Computed values

water-solvated [TiO(C5H7O2)2(H2O)] complex, octahedral, singlet, ligand bound by 4 carbonyl O; ligand, in any protonation state: acetylacetonate / B3LYP-D4/C-PCM with 12 explicit outer waters / average Ti–O_carbonyl distance: 2.009 Å / average Ti–O(oxo) bond length: 1.650 Å / average Ti–OH₂ bond length: 2.718 Å / number of hydrogen bonds donated to outer-sphere water molecules: 1 / number of hydrogen bonds accepted from outer-sphere water molecules: 6